{"compound": "an O vacancy near the interface of Al2O3 on GaN(0001)", "system": "0.8 Å into the amorphous Al2O3 from interface 1, the Ga face, (0001), of GaN against Al2O3, at a site bonded to 2 Al + 1 Ga", "method": "r²SCAN", "remark": "one site in one model; a lower structure may be missing; the same calculation in HSE06 missed its lab check", "thermodynamic charge-state transition energy (+2/0) from the valence band top of GaN [eV]": 1.46}